Calculated properties

DFT-HSE06 predicts that TiRh5 (Cmmm) (+2% uniaxial strain along [001], other dimensions held) (remark: without LO-TO splitting) has a highest zone-center phonon frequency of 261 cm⁻¹.

DFT-PBEsol gives PtCu2Ga (P4/mmm, no. 123) (remark: doubtful: differences from other cells or methods may come from unequal k-meshes, smearings or other settings; without LO-TO splitting) a highest zone-center phonon frequency of 226 cm⁻¹.

DFT-PBEsol gives Ta4Nb3 (I4/mmm, no. 139) (remark: without LO-TO splitting) a highest zone-center phonon frequency of 200 cm⁻¹.

DFT-PBEsol predicts that CaSc2SnO6 (R3, no. 146) (remark: without LO-TO splitting) has a highest zone-center phonon frequency of 646 cm⁻¹.